DFT results

(0001)-oriented beta-Si₃N₄ surface, t_film = 5.8 Å by DFT (PBE) → CBM depth below vacuum 3.85 eV [experimental value: Si3N4 (amorphous): electron affinity 2.1 eV]
ordered InTe₀.₅S₀.₅, free-standing 2D crystal by r2SCAN meta-GGA → CBM depth below vacuum 3.64 eV